Relaxed structures from a DFT study of a neutral S atom on Si's site in clean Si(001)-2×1, with its top layer of Ge

They can include metastable forms and reference structures, such as a clean host or a free molecule. Learned potentials proposed many of the starting structures, and made any amorphous part.

A slab (Ge16H32SSi207), relaxed in r2SCAN+rVV10 with the first 64 atoms held:
256
Lattice="15.3748 0 0 0 15.3748 0 0 0 32.5" pbc="T T F"
H 1.133 1.922 6
H 2.711 1.922 6
H 4.977 1.922 6
H 6.554 1.922 6
H 8.82 1.922 6
H 10.398 1.922 6
H 12.664 1.922 6
H 14.242 1.922 6
H 1.133 5.766 6
H 2.711 5.766 6
H 4.977 5.766 6
H 6.554 5.766 6
H 8.82 5.766 6
H 10.398 5.766 6
H 12.664 5.766 6
H 14.242 5.766 6
H 1.133 9.609 6
H 2.711 9.609 6
H 4.977 9.609 6
H 6.554 9.609 6
H 8.82 9.609 6
H 10.398 9.609 6
H 12.664 9.609 6
H 14.242 9.609 6
H 1.133 13.453 6
H 2.711 13.453 6
H 4.977 13.453 6
H 6.554 13.453 6
H 8.82 13.453 6
H 10.398 13.453 6
H 12.664 13.453 6
H 14.242 13.453 6
Si 0 1.922 6.968
Si 3.844 1.922 6.968
Si 7.687 1.922 6.968
Si 11.531 1.922 6.968
Si 0 5.766 6.968
Si 3.844 5.766 6.968
Si 7.687 5.766 6.968
Si 11.531 5.766 6.968
Si 0 9.609 6.968
Si 3.844 9.609 6.968
Si 7.687 9.609 6.968
Si 11.531 9.609 6.968
Si 0 13.453 6.968
Si 3.844 13.453 6.968
Si 7.687 13.453 6.968
Si 11.531 13.453 6.968
Si 0 0 8.327
Si 3.844 0 8.327
Si 7.687 0 8.327
Si 11.531 0 8.327
Si 0 3.844 8.327
Si 3.844 3.844 8.327
Si 7.687 3.844 8.327
Si 11.531 3.844 8.327
Si 0 7.687 8.327
Si 3.844 7.687 8.327
Si 7.687 7.687 8.327
Si 11.531 7.687 8.327
Si 0 11.531 8.327
Si 3.844 11.531 8.327
Si 7.687 11.531 8.327
Si 11.531 11.531 8.327
Si 1.922 -0.001 9.681
Si 5.766 -0.001 9.687
Si 9.609 0 9.681
Si 13.452 -0.001 9.687
Si 1.922 3.843 9.681
Si 5.766 3.843 9.687
Si 9.609 3.843 9.681
Si 13.453 3.843 9.688
Si 1.922 7.687 9.682
Si 5.766 7.688 9.687
Si 9.609 7.688 9.681
Si 13.453 7.688 9.688
Si 1.922 11.532 9.681
Si 5.766 11.532 9.687
Si 9.609 11.532 9.681
Si 13.452 11.533 9.688
Si 1.922 1.921 11.036
Si 5.767 1.921 11.047
Si 9.61 1.921 11.036
Si 13.453 1.92 11.047
Si 1.921 5.765 11.037
Si 5.766 5.765 11.048
Si 9.61 5.765 11.037
Si 13.452 5.765 11.048
Si 1.921 9.61 11.036
Si 5.767 9.61 11.047
Si 9.61 9.61 11.037
Si 13.452 9.611 11.047
Si 1.922 13.453 11.039
Si 5.767 13.453 11.049
Si 9.608 13.453 11.037
Si 13.449 13.454 11.051
Si 0.006 1.918 12.4
Si 3.839 1.92 12.399
Si 7.696 1.919 12.401
Si 11.525 1.92 12.401
Si 0.005 5.764 12.401
Si 3.838 5.765 12.4
Si 7.695 5.765 12.401
Si 11.524 5.765 12.402
Si 0.005 9.612 12.4
Si 3.838 9.612 12.398
Si 7.695 9.611 12.401
Si 11.524 9.611 12.401
Si 0.005 13.454 12.402
Si 3.84 13.455 12.403
Si 7.696 13.453 12.403
Si 11.519 13.454 12.406
Si 0.011 -0.001 13.764
Si 3.837 0.003 13.764
Si 7.699 0 13.764
Si 11.516 0.002 13.765
Si 0.009 3.839 13.757
Si 3.837 3.841 13.757
Si 7.705 3.841 13.758
Si 11.525 3.841 13.76
Si 0.003 7.69 13.756
Si 3.831 7.69 13.756
Si 7.697 7.688 13.758
Si 11.518 7.689 13.758
Si 0.006 11.534 13.761
Si 3.837 11.532 13.76
Si 7.703 11.531 13.763
Si 11.517 11.531 13.765
Si 1.926 0 15.143
Si 5.769 0.001 15.105
Si 1.923 3.837 15.132
Si 5.772 3.838 15.092
Si 9.616 3.839 15.141
Si 13.456 3.838 15.099
Si 1.916 7.692 15.131
Si 5.763 7.691 15.092
Si 9.607 7.689 15.14
Si 13.448 7.69 15.097
Si 1.922 11.54 15.134
Si 5.771 11.534 15.098
Si 13.449 11.534 15.101
Si 13.451 15.371 15.098
Si 9.605 0.003 15.152
Si 9.609 11.527 15.153
Si 13.452 1.913 16.449
Si 5.769 5.763 16.432
Si 13.451 5.764 16.441
Si 5.768 9.611 16.447
Si 13.434 9.611 16.449
Si 1.926 1.922 16.511
Si 5.78 1.925 16.457
Si 9.613 1.928 16.525
Si 1.909 5.763 16.487
Si 9.623 5.764 16.501
Si 1.906 9.618 16.494
Si 9.603 9.6 16.523
Si 1.93 13.455 16.514
Si 5.771 13.452 16.452
Si 9.618 13.453 16.516
Si 13.455 13.454 16.455
Si 3.888 1.909 17.838
Si 11.569 1.912 17.85
Si 15.345 1.914 17.835
Si 3.867 5.76 17.8
Si 7.662 5.764 17.814
Si 11.569 5.763 17.839
Si 15.342 5.765 17.828
Si 3.865 9.633 17.811
Si 15.329 9.624 17.825
Si 3.884 13.452 17.848
Si 7.662 13.451 17.837
Si 15.352 13.46 17.839
Si 7.66 1.929 17.866
Si 7.645 9.604 17.857
Si 11.552 9.598 17.858
Si 11.569 13.456 17.85
Si 3.846 7.69 19.132
Si 15.351 0.001 19.208
Si 11.582 3.842 19.192
Si 15.302 3.839 19.182
Si 3.863 3.85 19.174
Si 7.664 3.882 19.217
Si 7.657 7.654 19.202
Si 11.574 7.67 19.219
Si 15.302 7.699 19.168
Si 3.883 11.527 19.207
Si 7.639 11.534 19.204
Si 11.566 11.531 19.204
Si 15.315 11.54 19.196
Si 3.924 15.373 19.213
Si 7.676 15.366 19.204
Si 11.601 15.37 19.223
Si 1.895 3.816 20.432
Si 1.899 7.714 20.41
Si 9.633 3.851 20.48
Si 9.609 7.66 20.501
Si 1.905 11.537 20.463
Si 9.599 11.532 20.474
Si 1.955 15.373 20.47
Si 9.633 15.371 20.49
Si 5.74 3.83 20.609
Si 5.714 7.709 20.553
Si 13.442 11.54 20.65
Si 5.815 0.012 20.654
Si 13.489 0.011 20.672
Si 13.445 3.848 20.655
Si 13.465 7.679 20.66
Si 5.765 11.506 20.651
Si 1.89 5.773 21.688
Si 1.95 1.921 21.811
Si 9.652 1.93 21.796
Si 9.736 5.744 21.846
Si 1.932 9.605 21.787
Si 9.625 9.602 21.79
Si 9.62 13.444 21.835
Si 1.933 13.452 21.813
S 5.658 5.802 21.888
Si 13.472 9.614 22.032
Si 5.833 1.94 22.083
Si 13.455 1.941 22.06
Si 13.48 5.761 22.062
Si 5.805 9.56 22.053
Si 5.792 13.441 22.057
Si 13.459 13.456 22.053
Si 3.709 5.908 23.142
Si 3.816 1.766 23.29
Si 11.437 1.922 23.29
Si 7.857 1.993 23.324
Si 0.107 2.069 23.307
Si 0.134 5.636 23.263
Si 11.507 5.912 23.341
Si 3.785 9.479 23.268
Si 11.469 9.533 23.278
Si 7.825 9.572 23.307
Si 0.099 9.733 23.306
Si 7.775 13.231 23.347
Si 0.089 13.328 23.312
Si 3.784 13.576 23.306
Si 11.472 13.627 23.341
Si 8.093 5.338 23.532
Ge 0.951 0.009 24.111
Ge 3.002 3.834 24.053
Ge 1.003 7.68 24.078
Ge 2.927 11.523 24.11
Ge 10.597 11.57 24.115
Ge 8.681 15.282 24.103
Ge 8.757 7.531 24.171
Ge 10.727 3.914 24.467
Ge 3.426 7.654 24.849
Ge 11.039 0.086 24.887
Ge 0.639 3.876 24.9
Ge 11.118 7.759 24.909
Ge 8.222 11.406 24.921
Ge 0.555 11.526 24.909
Ge 3.332 15.371 24.912
Ge 8.313 3.61 25.167

A slab (Ge16H32SSi207), relaxed in r2SCAN+rVV10 with the first 64 atoms held:
256
Lattice="15.3748 0 0 0 15.3748 0 0 0 32.5" pbc="T T F"
H 1.133 1.922 6
H 2.711 1.922 6
H 4.977 1.922 6
H 6.554 1.922 6
H 8.82 1.922 6
H 10.398 1.922 6
H 12.664 1.922 6
H 14.242 1.922 6
H 1.133 5.766 6
H 2.711 5.766 6
H 4.977 5.766 6
H 6.554 5.766 6
H 8.82 5.766 6
H 10.398 5.766 6
H 12.664 5.766 6
H 14.242 5.766 6
H 1.133 9.609 6
H 2.711 9.609 6
H 4.977 9.609 6
H 6.554 9.609 6
H 8.82 9.609 6
H 10.398 9.609 6
H 12.664 9.609 6
H 14.242 9.609 6
H 1.133 13.453 6
H 2.711 13.453 6
H 4.977 13.453 6
H 6.554 13.453 6
H 8.82 13.453 6
H 10.398 13.453 6
H 12.664 13.453 6
H 14.242 13.453 6
Si 0 1.922 6.968
Si 3.844 1.922 6.968
Si 7.687 1.922 6.968
Si 11.531 1.922 6.968
Si 0 5.766 6.968
Si 3.844 5.766 6.968
Si 7.687 5.766 6.968
Si 11.531 5.766 6.968
Si 0 9.609 6.968
Si 3.844 9.609 6.968
Si 7.687 9.609 6.968
Si 11.531 9.609 6.968
Si 0 13.453 6.968
Si 3.844 13.453 6.968
Si 7.687 13.453 6.968
Si 11.531 13.453 6.968
Si 0 0 8.327
Si 3.844 0 8.327
Si 7.687 0 8.327
Si 11.531 0 8.327
Si 0 3.844 8.327
Si 3.844 3.844 8.327
Si 7.687 3.844 8.327
Si 11.531 3.844 8.327
Si 0 7.687 8.327
Si 3.844 7.687 8.327
Si 7.687 7.687 8.327
Si 11.531 7.687 8.327
Si 0 11.531 8.327
Si 3.844 11.531 8.327
Si 7.687 11.531 8.327
Si 11.531 11.531 8.327
Si 1.922 -0.001 9.683
Si 5.766 0 9.687
Si 9.61 0 9.681
Si 13.453 0 9.686
Si 1.922 3.843 9.682
Si 5.766 3.844 9.687
Si 9.609 3.843 9.681
Si 13.453 3.843 9.687
Si 1.922 7.688 9.682
Si 5.766 7.688 9.687
Si 9.609 7.688 9.681
Si 13.453 7.688 9.687
Si 1.922 11.532 9.683
Si 5.766 11.531 9.686
Si 9.609 11.532 9.681
Si 13.453 11.531 9.687
Si 1.922 1.921 11.039
Si 5.766 1.922 11.047
Si 9.61 1.921 11.037
Si 13.453 1.921 11.047
Si 1.922 5.766 11.038
Si 5.765 5.766 11.047
Si 9.609 5.766 11.037
Si 13.453 5.765 11.047
Si 1.922 9.61 11.039
Si 5.765 9.61 11.047
Si 9.609 9.61 11.037
Si 13.452 9.609 11.047
Si 1.922 13.453 11.042
Si 5.766 13.453 11.047
Si 9.609 13.453 11.038
Si 13.452 13.453 11.047
Si 0.005 1.92 12.402
Si 3.84 1.921 12.402
Si 7.694 1.92 12.401
Si 11.525 1.92 12.401
Si 0.005 5.765 12.402
Si 3.839 5.767 12.401
Si 7.693 5.766 12.4
Si 11.525 5.765 12.4
Si 0.004 9.61 12.402
Si 3.839 9.611 12.402
Si 7.693 9.611 12.401
Si 11.525 9.611 12.401
Si 0.003 13.451 12.403
Si 3.841 13.455 12.403
Si 7.693 13.453 12.401
Si 11.525 13.453 12.401
Si 3.839 0.002 13.765
Si 7.695 0 13.761
Si 11.52 -0.001 13.761
Si 0.01 3.842 13.76
Si 3.838 3.844 13.759
Si 7.7 3.843 13.757
Si 11.526 3.843 13.758
Si 0.006 7.688 13.759
Si 3.834 7.689 13.76
Si 7.693 7.688 13.758
Si 11.519 7.688 13.758
Si 0.004 11.529 13.765
Si 3.837 11.533 13.761
Si 7.698 11.532 13.761
Si 11.523 11.532 13.761
Si 0.006 15.373 13.761
Si 5.77 0.002 15.11
Si 1.925 3.842 15.135
Si 5.771 3.843 15.098
Si 9.613 3.841 15.135
Si 13.454 3.84 15.102
Si 1.919 7.689 15.135
Si 5.764 7.691 15.102
Si 9.605 7.69 15.135
Si 13.448 7.688 15.098
Si 1.922 11.534 15.134
Si 5.77 11.535 15.102
Si 9.612 11.535 15.139
Si 13.448 11.529 15.11
Si 1.922 15.372 15.135
Si 9.607 15.371 15.139
Si 13.449 15.371 15.102
Si 5.763 5.764 16.447
Si 13.456 5.767 16.447
Si 1.926 1.918 16.499
Si 5.775 1.93 16.461
Si 9.613 1.92 16.503
Si 13.455 1.918 16.454
Si 1.922 5.766 16.499
Si 9.609 5.765 16.497
Si 1.918 9.613 16.499
Si 5.764 9.613 16.454
Si 9.606 9.611 16.503
Si 13.443 9.602 16.461
Si 1.922 13.453 16.503
Si 5.771 13.452 16.459
Si 9.609 13.453 16.512
Si 13.448 13.454 16.459
Si 3.874 1.917 17.834
Si 7.676 1.923 17.849
Si 11.557 1.905 17.839
Si 15.353 1.915 17.832
Si 3.87 5.766 17.832
Si 7.661 5.761 17.828
Si 11.557 5.769 17.828
Si 15.349 5.765 17.832
Si 3.865 9.616 17.832
Si 7.662 9.626 17.839
Si 11.542 9.608 17.849
Si 15.345 9.614 17.834
Si 3.871 13.451 17.835
Si 7.665 13.451 17.849
Si 11.554 13.455 17.849
Si 15.348 13.455 17.835
Si 7.667 0.001 19.207
Si 15.348 -0.001 19.197
Si 3.874 3.843 19.185
Si 11.591 3.844 19.174
Si 15.329 3.839 19.183
Si 7.64 3.856 19.211
Si 3.89 7.692 19.182
Si 7.628 7.686 19.174
Si 11.579 7.675 19.211
Si 15.345 7.689 19.185
Si 3.871 11.532 19.197
Si 7.639 11.534 19.221
Si 11.552 11.53 19.207
Si 15.313 11.535 19.194
Si 3.906 15.371 19.193
Si 11.58 15.372 19.221
Si 9.638 3.78 20.449
Si 9.581 7.751 20.449
Si 1.944 -0.001 20.462
Si 9.619 0.006 20.501
Si 1.909 3.843 20.461
Si 1.935 7.69 20.461
Si 1.9 11.534 20.462
Si 9.6 11.525 20.501
Si 13.478 -0.001 20.649
Si 5.742 3.824 20.636
Si 13.449 3.834 20.625
Si 5.77 7.697 20.625
Si 13.477 7.707 20.636
Si 5.741 11.532 20.649
Si 13.432 11.54 20.639
Si 5.787 15.365 20.639
S 9.61 5.766 21.655
Si 1.924 1.922 21.798
Si 1.923 5.767 21.799
Si 1.921 9.611 21.798
Si 1.922 13.454 21.805
Si 9.61 13.453 21.834
Si 9.616 1.919 21.871
Si 9.603 9.611 21.871
Si 5.759 1.904 22.029
Si 13.458 1.927 22.033
Si 5.779 5.765 21.982
Si 13.44 5.766 21.982
Si 5.761 9.604 22.033
Si 13.46 9.627 22.029
Si 5.767 13.452 22.04
Si 13.452 13.454 22.04
Si 7.806 5.666 23.244
Si 11.414 5.864 23.245
Si 3.765 1.784 23.299
Si 11.477 1.803 23.319
Si 7.744 2.019 23.3
Si 0.083 2.053 23.294
Si 0.059 5.641 23.297
Si 3.786 5.889 23.297
Si 3.762 9.476 23.295
Si 11.475 9.511 23.3
Si 0.079 9.746 23.299
Si 7.743 9.728 23.319
Si 0.077 13.322 23.301
Si 7.759 13.314 23.31
Si 3.767 13.582 23.3
Si 11.46 13.591 23.31
Ge 0.932 -0.001 24.113
Ge 2.92 3.84 24.106
Ge 10.584 3.831 24.09
Ge 0.924 7.69 24.107
Ge 8.636 7.7 24.089
Ge 2.912 11.531 24.111
Ge 10.6 11.547 24.096
Ge 8.618 15.358 24.098
Ge 8.218 3.884 24.827
Ge 11.001 7.647 24.827
Ge 10.978 0.007 24.895
Ge 0.536 3.847 24.902
Ge 3.309 7.683 24.902
Ge 0.534 11.532 24.911
Ge 8.241 11.523 24.895
Ge 3.311 15.372 24.911

A slab (Ge16H32SSi207), relaxed in r2SCAN+rVV10 with the first 64 atoms held:
256
Lattice="15.3748 0 0 0 15.3748 0 0 0 32.5" pbc="T T F"
H 1.133 1.922 6
H 2.711 1.922 6
H 4.977 1.922 6
H 6.554 1.922 6
H 8.82 1.922 6
H 10.398 1.922 6
H 12.664 1.922 6
H 14.242 1.922 6
H 1.133 5.766 6
H 2.711 5.766 6
H 4.977 5.766 6
H 6.554 5.766 6
H 8.82 5.766 6
H 10.398 5.766 6
H 12.664 5.766 6
H 14.242 5.766 6
H 1.133 9.609 6
H 2.711 9.609 6
H 4.977 9.609 6
H 6.554 9.609 6
H 8.82 9.609 6
H 10.398 9.609 6
H 12.664 9.609 6
H 14.242 9.609 6
H 1.133 13.453 6
H 2.711 13.453 6
H 4.977 13.453 6
H 6.554 13.453 6
H 8.82 13.453 6
H 10.398 13.453 6
H 12.664 13.453 6
H 14.242 13.453 6
Si 0 1.922 6.968
Si 3.844 1.922 6.968
Si 7.687 1.922 6.968
Si 11.531 1.922 6.968
Si 0 5.766 6.968
Si 3.844 5.766 6.968
Si 7.687 5.766 6.968
Si 11.531 5.766 6.968
Si 0 9.609 6.968
Si 3.844 9.609 6.968
Si 7.687 9.609 6.968
Si 11.531 9.609 6.968
Si 0 13.453 6.968
Si 3.844 13.453 6.968
Si 7.687 13.453 6.968
Si 11.531 13.453 6.968
Si 0 0 8.327
Si 3.844 0 8.327
Si 7.687 0 8.327
Si 11.531 0 8.327
Si 0 3.844 8.327
Si 3.844 3.844 8.327
Si 7.687 3.844 8.327
Si 11.531 3.844 8.327
Si 0 7.687 8.327
Si 3.844 7.687 8.327
Si 7.687 7.687 8.327
Si 11.531 7.687 8.327
Si 0 11.531 8.327
Si 3.844 11.531 8.327
Si 7.687 11.531 8.327
Si 11.531 11.531 8.327
Si 1.922 -0.001 9.683
Si 5.766 0 9.686
Si 9.609 0 9.681
Si 13.453 0 9.687
Si 1.922 3.843 9.682
Si 5.766 3.843 9.687
Si 9.609 3.843 9.681
Si 13.453 3.844 9.687
Si 1.922 7.688 9.682
Si 5.766 7.688 9.687
Si 9.609 7.688 9.681
Si 13.453 7.688 9.687
Si 1.922 11.532 9.683
Si 5.766 11.531 9.687
Si 9.609 11.532 9.681
Si 13.453 11.531 9.686
Si 1.922 1.921 11.039
Si 5.765 1.921 11.047
Si 9.609 1.921 11.037
Si 13.452 1.922 11.047
Si 1.922 5.766 11.038
Si 5.766 5.765 11.047
Si 9.609 5.766 11.037
Si 13.453 5.766 11.047
Si 1.922 9.61 11.039
Si 5.766 9.609 11.047
Si 9.61 9.61 11.037
Si 13.453 9.61 11.047
Si 1.922 13.453 11.041
Si 5.766 13.453 11.047
Si 9.609 13.453 11.038
Si 13.453 13.453 11.047
Si 0.004 1.921 12.402
Si 3.839 1.921 12.402
Si 7.693 1.92 12.401
Si 11.525 1.921 12.401
Si 0.005 5.766 12.401
Si 3.839 5.765 12.401
Si 7.693 5.765 12.4
Si 11.525 5.766 12.4
Si 0.005 9.611 12.402
Si 3.84 9.611 12.402
Si 7.694 9.611 12.401
Si 11.525 9.611 12.401
Si 0.003 13.455 12.403
Si 3.841 13.451 12.403
Si 7.693 13.452 12.401
Si 11.526 13.454 12.401
Si 0.005 0.001 13.764
Si 3.837 -0.001 13.761
Si 7.698 -0.001 13.761
Si 11.524 0 13.762
Si 0.006 3.843 13.759
Si 3.834 3.843 13.76
Si 7.693 3.843 13.758
Si 11.519 3.844 13.758
Si 0.01 7.688 13.76
Si 3.838 7.688 13.759
Si 7.699 7.687 13.758
Si 11.526 7.689 13.758
Si 0.007 11.532 13.761
Si 3.839 11.53 13.764
Si 7.695 11.531 13.762
Si 11.52 11.532 13.761
Si 13.449 0.002 15.11
Si 1.919 3.842 15.135
Si 5.764 3.841 15.102
Si 9.605 3.841 15.135
Si 13.449 3.843 15.098
Si 1.925 7.689 15.135
Si 5.77 7.688 15.098
Si 9.613 7.69 15.135
Si 13.454 7.691 15.102
Si 1.922 11.533 15.135
Si 5.77 11.529 15.11
Si 9.607 11.535 15.139
Si 13.449 11.534 15.102
Si 1.922 15.373 15.135
Si 5.77 15.372 15.102
Si 9.612 15.371 15.139
Si 5.763 5.767 16.448
Si 13.456 5.764 16.448
Si 1.918 1.919 16.5
Si 5.764 1.918 16.454
Si 9.606 1.92 16.503
Si 13.444 1.93 16.46
Si 1.922 5.766 16.498
Si 9.609 5.766 16.496
Si 1.926 9.613 16.5
Si 5.775 9.601 16.46
Si 9.613 9.611 16.503
Si 13.455 9.613 16.454
Si 1.922 13.453 16.503
Si 5.771 13.454 16.459
Si 9.609 13.453 16.511
Si 13.448 13.452 16.459
Si 3.865 1.916 17.832
Si 7.662 1.905 17.839
Si 11.543 1.923 17.848
Si 15.344 1.917 17.834
Si 3.87 5.765 17.832
Si 7.662 5.77 17.828
Si 11.557 5.762 17.828
Si 15.349 5.766 17.832
Si 3.874 9.614 17.834
Si 7.676 9.608 17.849
Si 11.557 9.626 17.838
Si 15.353 9.615 17.832
Si 3.871 13.456 17.835
Si 7.665 13.455 17.849
Si 11.554 13.451 17.849
Si 15.348 13.45 17.835
Si 3.871 0 19.197
Si 11.552 0.001 19.205
Si 3.89 3.839 19.183
Si 7.628 3.845 19.175
Si 15.344 3.842 19.185
Si 11.578 3.855 19.211
Si 3.875 7.689 19.185
Si 7.641 7.676 19.211
Si 11.591 7.687 19.174
Si 15.329 7.692 19.183
Si 3.906 11.536 19.193
Si 7.667 11.53 19.205
Si 11.579 11.533 19.22
Si 15.348 11.532 19.197
Si 7.64 15.372 19.22
Si 15.312 15.37 19.193
Si 1.899 -0.001 20.462
Si 9.601 0.005 20.5
Si 1.933 3.843 20.46
Si 9.58 3.781 20.451
Si 1.911 7.69 20.46
Si 9.639 7.75 20.451
Si 1.945 11.534 20.461
Si 9.618 11.525 20.5
Si 5.742 0 20.648
Si 5.769 3.834 20.626
Si 13.476 3.825 20.636
Si 5.743 7.706 20.636
Si 13.449 7.697 20.626
Si 5.787 11.54 20.638
Si 13.477 11.531 20.648
Si 13.431 15.366 20.639
S 9.609 5.765 21.652
Si 1.92 1.922 21.799
Si 1.922 5.766 21.795
Si 1.924 9.611 21.799
Si 1.922 13.454 21.804
Si 9.61 13.453 21.83
Si 9.602 1.918 21.871
Si 9.616 9.612 21.872
Si 5.761 1.926 22.033
Si 13.46 1.905 22.029
Si 5.779 5.766 21.984
Si 13.439 5.765 21.984
Si 5.759 9.626 22.029
Si 13.458 9.604 22.034
Si 5.768 13.454 22.039
Si 13.451 13.451 22.039
Si 11.414 5.668 23.248
Si 7.803 5.863 23.248
Si 0.078 1.781 23.299
Si 7.744 1.805 23.317
Si 11.474 2.023 23.301
Si 3.762 2.056 23.295
Si 3.784 5.645 23.294
Si 0.06 5.885 23.294
Si 0.083 9.474 23.296
Si 7.744 9.509 23.301
Si 3.766 9.749 23.299
Si 11.475 9.727 23.318
Si 3.768 13.326 23.3
Si 11.459 13.316 23.309
Si 0.077 13.578 23.299
Si 7.76 13.59 23.308
Ge 2.912 0.002 24.112
Ge 0.923 3.836 24.106
Ge 8.631 3.831 24.095
Ge 2.921 7.694 24.106
Ge 10.586 7.701 24.095
Ge 0.933 11.528 24.113
Ge 8.618 11.545 24.096
Ge 10.6 15.361 24.094
Ge 10.998 3.887 24.828
Ge 8.218 7.645 24.827
Ge 8.242 0.006 24.891
Ge 3.309 3.851 24.9
Ge 0.536 7.678 24.901
Ge 3.313 11.537 24.91
Ge 10.976 11.525 24.893
Ge 0.532 15.368 24.91
